| Formula | System | Functional | d_max(Cl-Si) within the adsorbate [angstrom] |
|---|---|---|---|
| SiCl4 adsorbed on Si-terminated IrSi(011) (axes b < a < c) precovered with 7.6 Si per nm² | supercell area of 1.57 nm² | rev-vdW-DF2 | 2.04 |